DFT results

Formula & Symmetry & System & Method & Remark & Result \\
\hline
Pt2Pd3 & I4/mmm & +0.5% biaxial strain in the (110) plane & SevenNet-l3i5 (machine-learned potential) & - & E(ε) − E(0) 0.357 meV per atom; mean in-plane stress σ$_∥$ (positive = tensile) 0.723 GPa \\
Al4 N1 P2 Sb1 & P-4m2 & biaxially strained by +1.6% in the (110) plane & MACE-MPA-0 (machine-learned potential) & - & E(ε) − E(0) 3.743 meV per atom; mean in-plane stress σ$_∥$ (positive = tensile) 1.922 GPa \\
ordered Ba$_{0.5}$Sr$_{0.5}$O$_2$ & Cmmm & biaxially strained by +0.5% in the (100) plane & LDA & - & E(ε) − E(0) 0.455 meV per atom; mean in-plane stress σ$_∥$ (positive = tensile) 0.995 GPa \\
ordered InAs$_{0.8}$Sb$_{0.2}$ & R3m & +0.75% axial strain in the [11-20] direction & r²SCAN & - & E(ε) − E(0) 0.277 meV per atom; uniaxial normal stress (compression negative) 0.469 GPa \\
ordered MgSe$_{0.5}$Te$_{0.5}$ & P3m1 & biaxially strained by -0.5% in the (0001) plane & r²SCAN & - & E(ε) − E(0) 0.355 meV per atom; mean in-plane stress σ$_∥$ (positive = tensile) -0.378 GPa \\
lanthanum niobate & I4$_1$/a & -3% axial strain in the [001] direction & PET-OMat-S (machine-learned potential) & - & E(ε) − E(0) 5.240 meV per atom; uniaxial normal stress (compression negative) -3.935 GPa \\
CsK2TlCl4 & P2/m & +2.4% biaxial strain in the (001) plane, other dimensions held & r²SCAN+SOC & - & E(ε) − E(0) 4.482 meV per atom; mean in-plane stress σ$_∥$ (positive = tensile) 0.825 GPa \\
NiAs-type aluminum arsenide & - & biaxially strained by -2.4% in the (0001) plane & GFN1-xTB (tight binding) & doubtful: it relaxed to a cell whose proportions differ from the given one's by over 8% & E(ε) − E(0) 9.522 meV per atom; mean in-plane stress σ$_∥$ (positive = tensile) -3.570 GPa \\
tellurobismuthite (bismuth telluride) & - & under uniaxial strain of -3.6% in the [1-100] direction, other dimensions fixed & GFN1-xTB (tight binding) & - & E(ε) − E(0) 14.18 meV per atom; uniaxial normal stress (compression negative) -4.519 GPa \\
CsRbCaH4 & I4mm & +3% shear strain between [100] and [001] & r²SCAN & - & E(ε) − E(0) 0.495 meV per atom; shear stress σ$_s$ 0.237 GPa \\
At2 Cs1 Fr1 & P4/mmm & biaxially strained by +0.8% in the (001) plane & r²SCAN+rVV10+SOC & - & E(ε) − E(0) 0.521 meV per atom; mean in-plane stress σ$_∥$ (positive = tensile) 0.201 GPa \\
SiC & C2/m & -1.2% uniaxial strain along [100] & GGA-PBEsol & - & E(ε) − E(0) 1.981 meV per atom; uniaxial normal stress (compression negative) -4.931 GPa \\
dipotassium ditelluride & Pbam & biaxially strained by -0.8% in the (001) plane & PET-MAD-S 1.6 (machine-learned potential) & - & E(ε) − E(0) 0.507 meV per atom; mean in-plane stress σ$_∥$ (positive = tensile) -0.289 GPa \\
CsNaOsO4 & I-4 & -1.5% biaxial strain in the (100) plane & r²SCAN & - & E(ε) − E(0) 1.060 meV per atom; mean in-plane stress σ$_∥$ (positive = tensile) -0.491 GPa \\
Ge1 Mn1 Rh1 Ti1 & F-43m & biaxially strained by +1.6% in the (001) plane & GGA-PBEsol & - & E(ε) − E(0) 7.700 meV per atom; mean in-plane stress σ$_∥$ (positive = tensile) 6.188 GPa \\
InAlP2 & I-42d & -3% biaxial strain in the (001) plane & GGA-PBEsol & - & E(ε) − E(0) 14.86 meV per atom; mean in-plane stress σ$_∥$ (positive = tensile) -3.509 GPa \\